Simulation summary

1. FeSn$_2$ (iron distannide) (Fmmm), beryllium incorporated on the tin sublattice ($\mathrm{Be_{Sn}}$) (site 1 of 2), 1/24 substitution: DFT (r2SCAN) ΔE$_{sub}$ 0.94 eV
2. Ti6In2O (P-3m1), (10-10) surface, 20.3 Å film: DFT (r2SCAN) mean nearest-neighbour (NN) spacing 2.285 angstrom, vertical distance between the film's topmost and bottommost nuclei 18.93 angstrom, minimum interatomic distance 2.034 angstrom
3. B2 IrAl (Pm-3m), Pt substituting for Ir, 1 in 16: DFT-LDA electronic DOS in a window of about ±0.4 eV centered on the Fermi energy 0.429 states/eV per atom
4. Ni3Pb2S2 (R-3m), neutral S vacancy, 28-atom cell: hybrid DFT (HSE06) theoretical gap between the highest occupied and lowest unoccupied levels 0.000 eV
5. RuTa$_4$(100) surface (I4/m), 10.8 Å thick: hybrid DFT (HSE06) electronic DOS in a window of about ±0.2 eV centered on the Fermi energy 0.466 states/eV per atom
6. TaHfZr$_2$C$_2$N$_2$ (C2/m): DFT (r2SCAN) average distance from Zr to its 6 nearest neighbors 2.314 angstrom
7. BaGeP$_2$(110) surface (I$\bar{4}$2d), 10.2 Å thick: HISS EA 2.71 eV
8. In3Te (R-3m), (11-20) surface, 6.2 Å film: DFT-LDA (remark: doubtful) electronic DOS in a window of about ±0.2 eV centered on the Fermi energy 0.261 states/eV per atom
9. Pd$_2$CaSb (Pnma): rVV10 electronic DOS in a window of about ±0.4 eV centered on the Fermi energy 0.335 states/eV per atom
10. Ta$_5$HfC$_6$ (P4/mmm), neutral vacancy on the carbon sublattice ($\mathrm{V_{C}}$) (site 4 of 4), simulation box of 48 atoms: HSEsol electronic DOS in a window of about ±0.4 eV centered on the Fermi energy 0.249 states/eV per atom
11. Ta$_4$VHfSi$_4$ (P4/m): MACE-MPA-0 (machine-learned potential) G$_{Hill}$ 120.2 GPa, E$_{Hill}$ 300.3 GPa, Γ-point frequency of the computational cell's topmost phonon branch 423.8 cm⁻¹, E$_{mix}$ (ref. VTa$_2$Si$_2$ and HfTa$_2$Si$_2$, both P4/mbm) 12.93 meV per atom, ν (Hill average) 0.249, isotropic aggregate V$_P$ 5.601 km/s
12. CuNb$_2$(101) surface (I4/mcm), 5.7 Å thick: hybrid DFT (HSE06) electronic DOS in a window of about ±0.2 eV centered on the Fermi energy 0.752 states/eV per atom
13. Ba$_2$N$_2$At (P$\bar{1}$), lanthanum incorporated on the barium sublattice ($\mathrm{La_{Ba}}$), 1/12 substitution: PET-MAD-S 1.6 (machine-learned potential) ΔE$_{sub}$ -0.66 eV
14. Al$_3$MgSr (I$\bar{4}$m2), neutral vacancy on the strontium sublattice ($\mathrm{V_{Sr}}$), 45-atom supercell, referenced to the pure elements: DFT (r2SCAN) energy of formation 3.11 eV
15. Cu$_6$BaSeTe$_6$ (P2), antimony incorporated on the tellurium sublattice ($\mathrm{Sb_{Te}}$) (site 2 of 4), 1/12 substitution: DFT (r2SCAN) ΔE$_{sub}$ 0.81 eV
16. ilmenite-type zinc metagermanate (R$\bar{3}$): SevenNet-0 (machine-learned potential) average volume per atom 10.4 Å^3/atom